Computed values

Calculations on the (100) surface of Zr5Ge4 in P21/c with r2SCAN yield a surface energy of 1.5 J/m².

Calculations on LiLaSb2 in P4/nmm with r2SCAN yield an energy of formation of -1.1 eV per atom.

Calculations on Ag2HgI2 in R-3m with optB86b-vdW yield a volume of 37 Å³ per atom.

Calculations on the (001) surface of Ba3AlSb3 in Cmce with r2SCAN (remark: on (001), C next to Ba, H to Ba and Sb) yield a barrier to splitting adsorbed CH4 in r2SCAN of 1.68 eV, a barrier to splitting gaseous CH4 in r2SCAN of 1.554 eV, an energy of CH4's fragments side by side in r2SCAN of 1.55 eV and a transition-state energy for splitting CH4 in r2SCAN of 1.55 eV.

Calculations on MgZrN2 in I4_1/amd with r²SCANh yield an energy of formation of -1.6 eV per atom.

Calculations on the (1 0 0) face of La5Al2 in C2/c with r2SCAN yield a surface energy of 0.9 J/m².

With the study of a defect in HSE06 (with r²SCAN's lattice and size correction), we obtain for a Ge atom occupying an Ac lattice site in Ac2HgS4 in C2/m a defect's acceptor level by HSE06, above the valence-band top of 1.46 eV, a defect's deepest level by HSE06, from the nearer band edge of 1.46 eV and a Ge's donor level below the conduction-band bottom, by HSE06 of 1.79 eV.

Calculations on Mg7CdZn4O12 in P3m1 with r²SCANh yield a theoretical band gap with spin-orbit coupling of 3.82 eV, a density of 5.24 g/cm³ and an energy above competing phases of 67 meV/atom.

With r2SCAN, we obtain for ZnInAsSe in Pca2_1 an energy of formation of -0.6 eV per atom.

Calculations on Li2Ti2Sb2O in I4/mmm with r²SCAN+rVV10 yield a bulk modulus of 61 GPa.

Calculations on Mg4Sb2Te in I-42d with r²SCAN+rVV10 yield a density of 4.64 g/cm³, an energy above competing phases of 105 meV/atom and a cohesive energy of 2.73 eV/atom.

Calculations on rock-salt RbF in Fm-3m with r2SCAN yield a theoretical least direct gap of 6.48 eV. Measurements on RbF (Fm-3m) find a band gap of 10.3 eV (NaCl structure).